Compound; Case; Theory; Remark; Ru-C distance at the transition state (a bond that the reaction breaks) [Å]; Lower bound on the transition state's imaginary frequency [cm-1]
clean cobalt (0001) surface; reaction RuCpEt(CO)2 → Ru(C5H5)(CO)2* + Et* (RuCpEt(CO)2 = dicarbonyl(cyclopentadienyl)(ethyl)ruthenium), simulation cell cross-section 0.84 nm²; r²SCAN+rVV10; a structure isn't fully relaxed; 2.60; 361